Computed values

According to ΔSCF r2SCAN, NV (charge state −1, cap = Ge, back = C) in zinc-blende SiC with strain components (−2%, −2%, +1.6%) has a ZPL of 1.141 eV.